Simulation summary

crystal, symmetry, method, bulk resistivity times mean free path along the axis where the product is largest [×10⁻¹⁶ Ω m²]
Mn7W6, R-3m, r2SCAN, 29.0